DFT results

We ran transition-state theory on rev-vdW-DF2//r2SCAN+rVV10 (no better than guessing on published processes) on the initial uptake of tricarbonyl(1,3-cyclohexadiene)ruthenium after the inhibitor (dimethylamino)trimethylsilane (100 Pa; a layer with a one-molecule gap in each cell wherever it stays, which leaves SiOCH with none) on bare Cu(111) against SiOCH (modelled by methylated amorphous SiO2 with 2.8 Si-CH3 and 1.4 OH per nm²) (precursor partial pressure 10 Pa) (remark: this method missed its lab check on sticking probabilities; first steps on ideal surfaces, not a film's selectivity; one patch of a glass that a learned potential made; the limits are for a further step that takes 1 s or no time; the slab may have a lower form; this approach missed its lab check on selectivity) and found that its lower limit of log10 of the uptake rate on Cu(111) over that on SiOCH (150 °C) is 12.0, its lower limit of log10 of the uptake rate on Cu(111) over that on SiOCH (250 °C) is 7.8, its lower limit of log10 of the uptake rate on Cu(111) over that on SiOCH (350 °C) is 4.9, its upper limit of log10 of the uptake rate on Cu(111) over that on SiOCH (150 °C) is 17.6, its upper limit of log10 of the uptake rate on Cu(111) over that on SiOCH (250 °C) is 15.2 and its upper limit of log10 of the uptake rate on Cu(111) over that on SiOCH (350 °C) is 13.3.